TASK predicts that O_i point defect near the interface of a-HfO2 on a-In3GaZn2O8 (5.8 Å into the amorphous In3GaZn2O8 from interface 2, bonded to 1 O at charge +2, bonded to 1 Ga + 2 In + 1 Zn at charge -2) (remark: one site in one model; a metastable level in HSE06; the glass itself may hold the carrier; the defect moves or rebonds away from this site; the same calculation in HSE06 missed its lab check) has a transition level above valence band of amorphous In3GaZn2O8 (0/-1) of 0.87 eV.
TASK predicts that near-interfacial V_O in an amorphous Al2O3/In3GaZn2O8 bilayer, both layers amorphous (5.4 Å from interface 1 in a-In3GaZn2O8, coordinated by 3 In and 1 Zn) (remark: one site in one model; a metastable level in HSE06; the glass itself may hold the carrier; not converged with the cell's size; a charge may be bound only by the small cell; the same calculation in HSE06 missed its lab check) has a transition level above valence band of amorphous In3GaZn2O8 (+1/0) of 1.61 eV.